DFT results

Within GGA-PBEsol, Cs<sub>2</sub>SnBr<sub>2</sub>Cl<sub>4</sub> (I4/mmm, tetragonal) is found to have an energy of formation of -1.5 eV/atom.
Within GGA-PBEsol, InGa<sub>2</sub>AlAs<sub>4</sub> (I-42m, tetragonal) is found to have a lowest optical phonon at the zone centre (negative if imaginary) of 64.91 cm⁻¹, a mean lattice thermal conductivity at 300 K of 18.07 W/(m K), a lattice thermal conductivity across the c axis at 300 K of 18.66 W/(m K), a lattice thermal conductivity along the c axis at 300 K of 16.90 W/(m K) and a mean lattice thermal conductivity at 300 K with a single isotope of each element of 18.20 W/(m K).